Computed values

compound; space group; system; method; result
tetragonal CuInGa4Se8; P-42m; -; PET-OMAD-S (machine-learned potential); incompressibility 40 GPa
LuGaSn2; P4/nmm; -; HISS; calculated electronic band gap 0.00 eV
orthorhombic Nb4Mo3Ru; Pmmm; biaxially strained by -1% in the (001) plane; r2SCAN; "electronic DOS in a window of about ±0.2 eV centered on the Fermi energy 0.548 states/eV per atom; E_strain 4.073 meV atom⁻¹; mean in-plane stress σ_∥ (positive = tensile) -3.770 GPa"
AgSeO2F; P21/m; -; HSE06; calculated electronic band gap 3.52 eV
orthorhombic Li2HgSiS2Se2; Fmm2; -; r2SCAN+D3(BJ); effective mass of electrons 0.22 m_e
orthorhombic Fe5B2; Cmmm; -; SevenNet-0 (machine-learned potential); incompressibility 240 GPa
Co8Fe4SnSi3; Pm-3m; -; SevenNet-0 (machine-learned potential); incompressibility 227 GPa
monoclinic Cd3AlGa2Bi3Te3; Cc; -; r2SCAN+D4; energy relative to the Cm ordering with 67% unlike pairs -0.297 meV atom⁻¹